NiPdCo4 (space group #187)
functional: PET-OMat-S (machine-learned potential)
bulk modulus: 177 GPa